{"compound": "indium(I) selenide", "space_group": "P63/mmc, hexagonal", "method": "r²SCAN", "remark": "doubtful: it includes the strain energy of another functional's geometry", "energy relative to the Pnnm structure [meV/atom]": -45.06}
{"compound": "1T-palladium diselenide", "system": "started as C2/m", "method": "r²SCAN", "remark": "doubtful: it includes the strain energy of another functional's geometry", "energy relative to the Pnnm structure [meV/atom]": -31.83}